DFT results

HfSSe stacked AbC CaB on a SnS₂ layer, its Se side down and S side up (Se-Hf-S), stacking written from the bottom layer up, anion sites capitalized, lattice mismatch fully accommodated by strain | DFT-LDA (remark: not checked against measurements) | stacking energy relative to AbC AbC 85.33 meV per unit cell | perpendicular distance between facing atomic planes of neighbouring layers 3.574 Å | potential step ΔV (upper minus lower vacuum) -62.3 mV
alpha-Al₂O₃, C-Si pair (C_{O}–Si_{Al}), charge +2, spin 1/2, about C1 symmetry, nucleus: O with 4 Al at 1.86 to 2.12 Å, 2.53 Å from the atom with the most spin | DD-PBE0 on HSE06 geometries | ¹⁷O isotropic hyperfine coupling constant -24.1 MHz | anisotropic part b of the ¹⁷O hyperfine interaction (A∥ = a_iso + 2b) -8.79 MHz | ¹⁷O quadrupole coupling constant 2.11 MHz | integrated spin magnetization in the atom's Voronoi volume 0.053 electrons
one H sitting in an O vacancy of amorphous In-Sc oxide having In:Sc = 5:1 | HSE06 (relaxed in HSE06) (remark: a learned potential made the glass; not checked against measurements; leaves out levels buried in the valence band; some of its traps are shallow in r2SCAN, and may ionise in a larger cell) | standard deviation among sites of the filled Kohn-Sham defect level, charge state -1 0.29 eV
single V atom on freestanding pristine monolayer 1T-PtS₂ | HSE06+rVV10 on r2SCAN+rVV10 geometries (remark: the same calculation in r2SCAN+rVV10 missed its lab check; at its deepest site the atom has taken the place of one Pt, which it pushed off) | E_ads at the most favorable site, referenced to the isolated atom, positive for binding 4.13 eV
GaSb (F-43m), in shear on (111) along [11-2], other stresses relaxed | HSE06 on r2SCAN geometries (remark: on a coarse k-mesh that may miss the band edges) | bandgap at the r2SCAN peak stress 0.00 eV
α-quartz SiO2(10-10) with 7.6 vicinal silanols per nm², after replacing 7.6 OH per nm² by F, reaction OH(surface) + 1/2 F2(g) → F(surface) + 1/2 O2(g) + 1/2 H2(g), 1.31 nm² surface cell | rev-vdW-DF2//r2SCAN+rVV10 (remark: not checked against measurements) | ΔE_r averaged over coverage from 0 to this value -0.48 eV
Ge(100)-(2×1) fully covered by OH–Ge–Ge–H dimers, all oriented the same way within the row, etch step (*Ge)2(*GeH)Ge(OH) + HF(g) + HF(g) → (*Ge)(*GeH)GeF(OH) + *GeH + HF(g) (HF breaking the Ge-Ge back bond, with a second HF as the proton's relay), at the Ge (initially O 1.80 Å, Ge 2.44/2.45/2.52 Å) where the 2.44 Å bond breaks, 1.28 nm² cell area | RPBE//r2SCAN+rVV10 (remark: not checked against measurements) | co-adsorption energy of the two reactant molecules (negative if bound) -0.95 eV | overall reaction energy (isolated reactants to isolated products) 0.34 eV | net energy change from separated reactants to separated products at the best site located 0.26 eV | ΔE (separated reactants → adsorbed products) 0.11 eV | desorption energy of the gas-phase product 0.23 eV
β-Ga₂O₃, Al in an interstitial position (Alᵢ), in the q = +3 charge state | HSE06 (partly with r2SCAN force constants) + T-matrix (remark: not checked against measurements; the defect's scattering is probably a little low; a charged defect's resonance can depend on the cell's size) | lowest resonance frequency in phonon scattering from the phase shifts, including broad resonances 2.7 THz
Ge-Ge bond cleavage in Ge(GeH₃)(OH)₂-GeH₃ (a cluster model of germanium) by OH⁻ in aqueous solution, associative attack at 1 molar etchant, with 6 more water molecules included explicitly | ωB97M-V/SMD//B3LYP-D4 (remark: this method missed its lab check) | ΔE_elec of the product complex vs. separated reactants -68.3 kJ/mol
gas-phase ion-pair formation e⁻ + TaO(OH)(OtBu)2 → Ta(OH)(OtBu)2⁺ + O⁻ + e⁻ | B2GP-PLYP-D3(BJ)//ωB97X-D3(BJ) (remark: not checked against measurements) | thermodynamic threshold energy at 0 K 12.22 eV
Si2=N• dangling bond near the Si₄O₅N₂/Si(001) interface, 3.7 Å into the amorphous Si4O5N2 from interface 2, total charge +1, reaction: N-H → bare N + H on a nearby anion | HISS + transition-state theory with a kT/h prefactor (remark: one path at one site in one model; a carrier stays in the bands, so the reacting atoms have another charge; not checked against measurements) | order of magnitude, log10(k/s⁻¹), of the forward rate with zero-point vibrational energy correction at 125 °C -25.9 | order of magnitude, log10(k/s⁻¹), of the forward rate with zero-point vibrational energy correction at 400 °C -9.8
HfN (Fm-3m), stretched along [111], otherwise unconstrained | r2SCAN meta-GGA (remark: past the first instability in r2SCAN) | σ_true (tension, ε = 20%) 62.3 GPa | σ_true (tension, ε = 22.5%) 69.0 GPa | σ_true (tension, ε = 25%) 75.3 GPa | σ_true (tension, ε = 27.5%) 81.1 GPa | σ_true (tension, ε = 30%) 86.2 GPa | σ_true (tension, ε = 32.5%) 90.5 GPa